First-principles data

crystal  system  theory  remark  result
atomic O on the Al/Ru-terminated RuAl(110) surface  the most weakly bound atom of an adsorbed layer of 10.5 O atoms/nm² (8 per cell), with the others left on the surface, most stable site  rev-vdW-DF2  -  vibrational frequency of O in the fixed host (lowest of three modes) 397 cm⁻¹; vibrational frequency of O in the fixed host (middle of three modes) 468 cm⁻¹; vibrational frequency of O in the fixed host (highest of three modes) 537 cm⁻¹
transition-state structure for O diffusing into the Pt(111) slab  7 O adatoms per cell (14.8 per nm²), the least tightly bound one between its lowest-energy adsorbed and absorbed (up to 2.15 Å deep) states, the rest staying on the surface  rev-vdW-DF2  the saddle leads to a state with a displaced host atom  vibrational frequency of O in the fixed host (lower of two modes across the path) 430 cm⁻¹; vibrational frequency of O in the fixed host (higher of two modes across the path) 574 cm⁻¹
transition-state structure for O diffusing into the Ru(10-10) slab  4.3 atoms of O per nm² adsorbed (3 per cell), weakest-bound atom between its most favourable site at most 2.15 Å below the surface and its most favourable site 2.15–4.3 Å below, the others remaining on the surface  rev-vdW-DF2  -  vibrational frequency of O in the fixed host (lower of two modes across the path) 617 cm⁻¹; vibrational frequency of O in the fixed host (higher of two modes across the path) 692 cm⁻¹
added oxygen atom in amorphous Hf$_{41}$Si$_{11}$N$_{48}$  single supercell, lowest-energy position, d(Hf) = 2.05, 2.05, 2.18 Å  r2SCAN meta-GGA  a most stable site has a host atom moved to another place, and a lower one may have been missed; a learned potential made the glass  vibrational frequency of O in the fixed host (lowest of three modes) 223 cm⁻¹; vibrational frequency of O in the fixed host (middle of three modes) 467 cm⁻¹; vibrational frequency of O in the fixed host (highest of three modes) 577 cm⁻¹
atomic O on the Si-terminated C49-TiSi2(021) surface  axes a < c < b, the most weakly bound atom of an adsorbed layer of 9.8 O atoms/nm² (8 per cell), with the others left on the surface, most stable site  rev-vdW-DF2  the real surface would probably be partly covered by its own adatoms; the layer reconstructs the surface, and other reconstructions may be lower  vibrational frequency of O in the fixed host (lowest of three modes) 286 cm⁻¹; vibrational frequency of O in the fixed host (middle of three modes) 348 cm⁻¹; vibrational frequency of O in the fixed host (highest of three modes) 614 cm⁻¹